Simulation summary

According to DFT (LDA), rutile TiO2 with 2 Ga for Ti and 1 W for Ti in 8 formula units (lowest arrangement found, stress-free, space group C2/m, the ideal rutile cell's axes a ≤ b, single domain at 0 K and fixed strain) (remark: the same calculation in r2SCAN+rVV10 missed its lab check; a very soft mode makes the permittivity uncertain along one axis; functionals disagree over twofold along one direction; functionals disagree on whether it's polar; its symmetry isn't settled; undoped rutile TiO2 comes out much too soft) has a lower bound on the mean static permittivity of 250, a lower bound on the static permittivity along a of 340, a lower bound on the static permittivity along b of 340 and a static k value in the c direction of 67.2. At the DFT (PBEsol) level, CaTiO3 (perovskite) (Pnma (No. 62), zero-stress lattice, pseudocubic setting a ≤ b ≤ c, mechanically clamped single domain at 0 K) (remark: the same calculation in r2SCAN+rVV10 missed its lab check; a very soft mode makes the permittivity uncertain along one axis; functionals disagree over twofold along one direction; the soft mode is very sensitive to the pseudopotentials; its symmetry isn't settled; r2SCAN+rVV10 overestimates undoped CaTiO3's permittivity) shows a lower bound on the mean static permittivity of 1200, a static dielectric constant along a of 495, a lower bound on the static permittivity along b of 1600 and a lower bound on the static permittivity along c of 1600. At the DFT (LDA) level, perovskite SrTiO3 with 1 Ba for Sr in 4 formula units ((001) film clamped to the lattice of SrRuO3, space group Pm, pseudocubic axes a ≤ b, single domain at 0 K and fixed strain) (remark: the same calculation in r2SCAN+rVV10 missed its lab check; for one orientation of the dopants; the cell is polar, so this may be a frozen ferroelectric's response; its symmetry isn't settled; omits the quantum motion that keeps real SrTiO3 non-polar) shows a lower bound on the mean static permittivity of 380, a static dielectric constant εs normal to the film plane of 158, a lower bound on the static permittivity along a of 490, a lower bound on the static permittivity along b of 490 and a static k value in the c direction of 158. According to DFT (LDA), (Dy, F) co-doped rutile TiO2 with 1 Dy replacing Ti and 1 F replacing O in 8 formula units (Cm symmetry, lowest in energy of the configurations tested, zero-stress cell, axes as in ideal rutile (a ≤ b), single domain at constant strain and 0 K) (remark: the same calculation in r2SCAN+rVV10 missed its lab check; a very soft mode makes the permittivity uncertain along one axis; the cell is polar, so this may be a frozen ferroelectric's response; its symmetry isn't settled; undoped rutile TiO2 comes out much too soft) has a lower bound on the mean static permittivity of 68, a lower bound on the static permittivity along a of 71, a lower bound on the static permittivity along b of 71 and a static k value in the c direction of 63.0. According to DFT (PBEsol), layered perovskite Sr3Ti2O7 (Ruddlesden-Popper type) with Zr occupying 1 of the Ti sites in every 2 formula units (stress-free, space group C2, the ideal Ruddlesden-Popper cell's axes a ≤ b, single domain at 0 K and fixed strain) (remark: the same calculation in r2SCAN+rVV10 missed its lab check; a very soft mode makes the permittivity uncertain along one axis; functionals disagree over twofold along one direction; the cell is polar, so this may be a frozen ferroelectric's response; its symmetry isn't settled) has a lower bound on the mean static permittivity of 200, a lower bound on the static permittivity along a of 290, a lower bound on the static permittivity along b of 290 and a static k value in the c direction of 28.2.